When MnO$_{2}$ (space group P4$_{2}$nm, tetragonal) (-2% biaxial strain in the (001) plane) is calculated with DFT (PBE), the effective mass of electrons is 1.17 m_0. When Ag3CuAu2Sn2 (space group Amm2) is calculated with PET-OMat-S (machine-learned potential), the G$_{VRH}$ is 11.31 GPa, the isotropic Young's modulus in the Voigt–Reuss–Hill (VRH) scheme is 32.47 GPa, the Voigt-Reuss-Hill Poisson ratio ν$_{VRH}$ is 0.435, the polycrystalline longitudinal sound velocity is 2.951 km s⁻¹, the shear sound speed (polycrystalline) is 1.001 km s⁻¹ and the Debye temperature (elastic) is 127.7 K.